First-principles data

Formula	Space group	System	Theory	Remark	Result
Mg2Ni3Ga	R-3m	-	SevenNet-l3i5 (machine-learned potential)	-	bulk modulus 114 GPa
PtAgCuAl	Pmmm	(001) in-plane biaxial strain of +2%	DFT (PBEsol)	-	density of states N(E) averaged over approximately EF ± 0.2 eV 0.387 states/eV per atom; mean magnitude of the group velocity on the Fermi surface 6.710 10⁵ m/s; total energy per atom referenced to zero strain 6.939 meV per atom
BiVS4	P2/m	uniaxial strain ε = +1.5% along [010]	PBE+D3(BJ)	-	maximum site-projected spin moment 0.270 Bohr magnetons; total energy per atom referenced to zero strain 1.245 meV per atom; uniaxial stress (tension positive) 1.419 GPa
GeSi2N4	Cc	-	DFT-LDA	doubtful	directionally averaged hole effective mass (harmonic mean) 1.347 m0
M'-YTaO4	P2/c	+1.6% uniaxial strain along [100]	MACE-MPA-0+D3(BJ) (machine-learned potential)	-	total energy per atom referenced to zero strain 2.333 meV per atom; uniaxial stress (tension positive) 3.779 GPa
SrPbF4	R-3m	(0001) in-plane biaxial strain of +1%	DFT (PBE)	-	V/N 17.6 Å³/atom
NaLaTi2O6	I-42m	ε = -2.25% along [001], all other strain components zero	DFT (PBEsol)	-	mean nearest-neighbour distance 2.031 Å; distance from titanium to the closest atom in its first coordination shell 1.905 Å; longest Ti bond length in the first coordination shell 1.945 Å
Cu4TiS4	I-42m	-	GLLB-SC	-	calculated E_gap 2.51 eV
ordered Sn0.375Ge0.625S0.5Se0.5	-	two-dimensional structure	LDA+SOC	doubtful	electron affinity 4.25 eV
B1 MgS	-	shear strain of +3.6% between the [001] and [110] directions	optB88-vdW	doubtful	electron effective mass 0.35 m0
SnF2	P41212	-	HSE06 hybrid DFT	-	calculated E_gap 4.28 eV
TiSiO4	F-43m	-	DFT (PBE)	-	electron effective mass 3.86 m0
NbW2MoS8	Pmm2	-	r2SCAN+rVV10	doubtful: it includes the strain energy of another functional's geometry	heat of formation -1.07 eV atom⁻¹
TiSi5N8	I-4	-	GFN1-xTB (tight binding)	doubtful	directionally averaged hole effective mass (harmonic mean) 2.779 m0
rhombohedral WS2	-	(0001) in-plane biaxial strain of -0.75%	GFN1-xTB (tight binding)	-	electron effective mass 0.82 m0
Ba6GeN2Te	P-6m2	(0001) in-plane biaxial strain of +0.5%	PET-MAD-S 1.6 (machine-learned potential)	-	total energy per atom referenced to zero strain 0.343 meV per atom; avg. in-plane stress (+ = tension) 0.336 GPa
Co2PdNi2	R-3m	-	r2SCAN meta-GGA	-	magnetic moment per atom 1.11 Bohr magnetons per atom
TeMoO6	P4/mmm	P = 5 GPa	DFT (PBE)	doubtful	density of states N(E) averaged over approximately EF ± 0.2 eV 0.100 states/eV per atom
InAl2AsSb2	Cm	-	DFT-LDA	doubtful: it includes the strain energy of another functional's geometry	heat of formation -0.19 eV atom⁻¹
Fe5CrO8	P2/m	-	PBE+U	-	heat of formation -1.68 eV atom⁻¹
LiMnBi2	P4/nmm	-	DFT (PBE)	not the ground state	magnetic moment per atom 0.87 Bohr magnetons per atom
Ag4FCl3	P4/mmm	-	HSE06@PBE	-	calculated E_gap 2.05 eV
HfSSe	P2/m	-	PBE+D3(BJ)	-	V/N 22.9 Å³/atom
ordered Sc0.75Al0.25N	Cmmm	ε = +2% along [001], all other strain components zero	DFT-LDA	doubtful	softest optical mode frequency at q = 0 (negative if unstable) 149.5 cm⁻¹